MgInTe2 (R-3m, #166) / r2SCAN+rVV10 / D_calc: 4.58 g/cc / E_coh: 2.95 eV atom⁻¹ / DOS at EF: 0.012 per eV per atom
Ti3Cu2Ag (P4/nmm) / r²SCAN (remark: the magnetic order is undecided) / maximum atomic magnetic moment μ_max: 0.83 Bohr magnetons / μ_0M_s: 0.00 T / abs((N_↑ − N_↓)/(N_↑ + N_↓)) at EF: 0.00 % / FM stabilisation energy against the most favourable competing order: -3 meV per magnetic atom
CuSbF6 (Fm-3m, #225) / HSE / calculated band gap Eg: 0.5 eV
Cs2Pt2In (C2/m, #12) / r2SCAN+rVV10 / formation energy per atom: -0.2 eV atom⁻¹